## a-HfO2 surface covered with fluorine at 6.7 atoms/nm², reaction Hf(NMe2)4 → Hf(NMe2)3* + NMe2* (Hf(NMe2)4 = tetrakis(dimethylamido)hafnium), 1.19 nm² supercell
optB88-vdW//r2SCAN+rVV10 results
remark: not checked against measurements; one patch of a glass that a learned potential made; the slab has a lower form
reaction energy (from the separated reactants to the adsorbed products): -2.88 eV